Calculated properties

Calculations on NaPbScO4 (sodium lead scandium oxide) [Pmc21] with HSE06 yield a calculated minimum direct band gap of 2.94 eV.